{"compound": "AgSbOTe", "space_group": "P3m1", "system": "at p = 4 GPa", "method": "PBE+D3(BJ)", "V/N [Å³ per atom]": 20}
{"compound": "GeSe", "space_group": "Fm-3m", "system": "at the lattice parameters of SnSe", "method": "MACE-MPA-0 (machine-learned potential)", "vL (polycrystal) [km s⁻¹]": 3.534, "S-wave velocity of the polycrystalline material [km s⁻¹]": 2.328, "θD from elastic constants [K]": 251.0}
{"compound": "AuNaC2N2", "space_group": "R-3", "method": "WC", "calculated energy band gap [eV]": 1.4}
{"compound": "ordered In0.25Sc0.75N", "space_group": "P-6m2", "method": "HSE06+D3(BJ)-ATM", "calculated energy band gap [eV]": 2.2}
{"compound": "ordered AlSe0.5S0.5", "space_group": "P-6m2", "system": "(0001) in-plane biaxial strain of +1.6%", "method": "PET-OMat-S+D3(BJ) (machine-learned potential)", "V/N [Å³ per atom]": 23}
{"compound": "ordered SnS0.5Se0.5", "space_group": "Pmm2", "system": "+2% biaxial strain in (001), no Poisson relaxation", "method": "GGA-PBE", "strain energy Es [meV atom⁻¹]": 6.425, "direction-averaged in-plane stress σip (positive for tension) [GPa]": 1.972}
{"compound": "ordered Hf0.75Ti0.25N", "space_group": "R-3m", "system": "(10-10) in-plane biaxial strain of +2.4%", "method": "GGA-PBE", "density of states within about 0.2 eV of the Fermi energy [states/eV per atom]": 0.346, "strain energy Es [meV atom⁻¹]": 19.59, "direction-averaged in-plane stress σip (positive for tension) [GPa]": 11.48}
{"compound": "Mn5Si3-type Zr5Si3", "space_group": "P63/mcm", "observed": "formation enthalpy -614.2 kJ/mol, or -0.7957 eV/atom (hexagonal)", "method": "DFT-LDA", "remark": "doubtful: it includes the strain energy of another functional's geometry", "E_f [eV/atom]": -0.9}